First-principles data

Calculations on the (110) surface plane of Al4CuPdSc2 [Amm2, no. 38] (t_film = 8.8 Å) with MACE-MPA-0 (machine-learned potential) yield a surface energy of 1.64 J/m2.